formula  case  method  remark  result
aqueous cleavage of the Ge-O bond of GeH2(GeH3)-OH (a cluster model of germanium) by H2O2 (keeping its O-O bond)  3 further explicit waters, etchant at 1 mol/L, associative path  r²SCAN-D4/SMD//B3LYP-D4  this method missed its lab check  Gibbs energy of the reactant complex relative to the separated reactants (25 °C) 13.9 kJ/mol; Gibbs energy of the intermediate relative to the separated reactants (adduct, 25 °C) 78.5 kJ/mol; Gibbs energy of the product complex relative to the separated reactants (25 °C) 13.5 kJ/mol
amorphous SiO₂ with a methylated surface, used as a model of SiOCH, having 2.8 Si-CH₃ and 1.4 OH per square nanometer  full inhibitor layer of CF3COOH (bound by CF3COOH + OH* → C2O2F3* + H2O), 1.45 nm² cell, 0.7 molecules per nm²  r²SCAN+rVV10  another form might fill its gaps; one patch of a glass that a learned potential made; the slab may have a lower form; this layer may not form  fraction of the surface covered by the molecules' van der Waals spheres 0.14; diameter of the widest opening 12.0 Å; mean height of the molecules' top atoms above the surface 2.3 Å
pair of bare W(110) and, as its reference, amorphous SiO₂ with 4.1 OH/nm²  initial uptake of bis(cyclopentadienyl)dimethylhafnium after the inhibitor acetic acid (100 Pa; a full layer wherever it stays), precursor at 10 Pa  transition-state theory on r²SCAN+rVV10 (no better than guessing on published processes)  this method missed its lab check on sticking probabilities; first steps on ideal surfaces, not a film's selectivity; one patch of a glass that a learned potential made; the limits are for a further step that takes 1 s or no time; the slab has a lower form; this approach missed its lab check on selectivity; uptake on SiO2 may be too low; uptake on W(110) may be too low  lower limit of log10 of the uptake rate on W(110) over that on SiO2 (150 °C) -74.7; lower limit of log10 of the uptake rate on W(110) over that on SiO2 (250 °C) -60.8; upper limit of log10 of the uptake rate on W(110) over that on SiO2 (150 °C) -69.5; upper limit of log10 of the uptake rate on W(110) over that on SiO2 (250 °C) -56.6
slab model of the monoclinic ZrO₂ (110) surface (P21/c, free-standing, 8 cation layers)  with 1 HF taken up on each face per 39 Å² cell  r²SCAN+rVV10  not checked against measurements  change from the bulk in the spacing between cation layers 1 and 2 (counted from the surface, mean of both faces) -7.5 %; change from the bulk in the spacing between cation layers 2 and 3 (counted from the surface, mean of both faces) 3.3 %; change from the bulk in the spacing between cation layers 3 and 4 (counted from the surface, mean of both faces) -2.1 %; change from the bulk in the spacing between cation layers 4 and 5 (counted from the surface, mean of both faces) 1.4 %
the aqueous oxidation of the Ge-H bond of GeF3-H by HO2⁻  3 further explicit waters, etchant at 1 mol/L, multistep oxidation  ωB97M-V/C-PCM//B3LYP-D4  this method missed its lab check; probably too high, as this functional overestimates saddles with a long O-O bond; ωB97M-V's barriers for Ge and SiGe are far above those from measured etch rates  Gibbs energy barrier at 25 °C (largest rise from the reactants or any minimum reached first, even off the path) 114.6 kJ/mol; log10 of the Eyring rate per bond in s⁻¹ (25 °C, 1 mol/L of etchant) -7.3
Nb_Li defect at the (112̄0) 180° domain wall in R3c LiNbO₃  the Y wall, charge +4, defect at (0.25, 0.25, 0.25) of the non-polar parent's rhombohedral cell, one defect per 82 Å² of wall  PBEsol on r²SCAN+rVV10 geometries  not checked against measurements; a deeper place may be missing; uncorrected for its images' field, which can attract the wall  binding energy to the wall (positive if they attract) 0.065 eV
clean Cu(111) surface  reaction Ru(EtCp)2 → Ru(EtCp)* + EtCp* (Ru(EtCp)2 = bis(ethylcyclopentadienyl)ruthenium) at a full inhibitor layer of pyrrole (bound by pyrrole → C4H4N* + ½ H2; 4.0 per nm²), 1.48 nm² cell, gas at 10 Pa  transition-state theory on r²SCAN+rVV10  not checked against measurements; from a constrained structure, not a true saddle; the final products' energy is unknown; the inhibitors move aside, over an unknown barrier; with estimated vibrations  log10 of the net rate per site in s⁻¹, ignoring competing reactions (150 °C) -40.1; log10 of the net rate per site in s⁻¹, ignoring competing reactions (250 °C) -32.5; log10 of the net rate per site in s⁻¹, ignoring competing reactions (350 °C) -27.4
slab model of the monoclinic HfO₂ (1̄11) surface (P21/c, free-standing, 6 cation layers)  bare, doped with 2 In for Hf and 1 O vacancy per 44 Å² cell, dopants in the middle layers  r²SCAN+rVV10  not checked against measurements  solution energy (taking up bixbyite In2O3 and giving off monoclinic HfO2) 1.088 eV per In; magnitude of the change on doping in the vacuum-level step 0.12 eV